Calculated properties

an extra B atom in amorphous Ti37Al27C36, mean over cells | r2SCAN on a learned potential's geometries (remark: a learned potential made the glass) | mean hop length along the easiest endless path 1.4 Å